First-principles data

r²SCAN+rVV10 gives trigonal FrNi₂Te₃ (space group #164) a Ni–Te nearest-neighbor distance of 2.50 Å and a Fr–Ni nearest-neighbor distance of 3.56 Å.
DFT-r2SCAN gives CsKAu2 (space group Amm2) an electron effective mass of 0.28 m_0.
DFT-r2SCAN predicts that Pd6AuZn2 (space group Fmmm) has a Pd–Zn nearest-neighbor distance of 2.65 Å and a Pd–Au nearest-neighbor distance of 2.71 Å.
DFT-r2SCAN gives tetragonal La₂RhPdP₂O₂ (space group #115) (remark: metallic, and in good metals electrons carry most of the heat) a B/G of 2.34, a longitudinal acoustic velocity of 4.83 km s⁻¹, a transverse sound velocity of 2.52 km s⁻¹, an average elastic wave velocity vm of 2.82 km s⁻¹, a Debye temperature (ΘD) of 321 K and an amorphous limit of the lattice thermal conductivity of 0.81 W/(m K).
r²SCAN+U gives MgFeSnF6 (space group C2) a per-atom electron population of the occupied Fe(3d) states of 6.1, a mean energy of the filled iron 3d states measured from the valence band edge of -3.27 eV, a per-atom electron population of the occupied Sn(5s) states of 1.9, a mean energy of the filled tin 5s states measured from the valence band edge of -4.16 eV, a per-atom electron population of the occupied Sn(5p) states of 0.7 and a mean energy of the filled tin 5p states measured from the valence band edge of -5.78 eV.
DFT-HSE06 gives triclinic C₉H₁₃CuN₄S₄ (space group #2) a calculated smallest direct band-gap energy Eg,dir of 1.48 eV and a bandgap calculated with spin–orbit coupling (SOC) of 1.43 eV.
r²SCAN+rVV10 gives monoclinic La₆Sn₂SbSe₃ (space group #12) an EFG tensor eigenvalue Vzz for Sn of 0.52 ×10²¹ V/m², an EFG asymmetry parameter η at the Sn site of 0.15, an EFG tensor eigenvalue Vzz for Sb of 2.66 ×10²¹ V/m², an EFG asymmetry parameter η at the Sb site of 0.49, a Sb quadrupolar coupling constant CQ (absolute value) of 34.9 MHz and a highest nuclear quadrupole resonance frequency of antimony of 10.0 MHz.
DFT-r2SCAN predicts that monoclinic CaIn₆Ga₂ (space group #12) has a 44 component of the elastic stiffness tensor in Voigt notation of 11.4 GPa, a 55 component of the elastic stiffness tensor in Voigt notation of 12.5 GPa, a 66 component of the elastic stiffness tensor in Voigt notation of 18.9 GPa, a 15 component of the elastic stiffness tensor in Voigt notation of -1.1 GPa, a 25 component of the elastic stiffness tensor in Voigt notation of -0.6 GPa and a 35 component of the elastic stiffness tensor in Voigt notation of 0.6 GPa.